Simulation summary

Crystal & Space group & Functional & Calculated band gap with spin-orbit coupling [eV] \\
\hline
CsCuPuCl6 & C2 & r2SCAN+rVV10 & 0.00 \\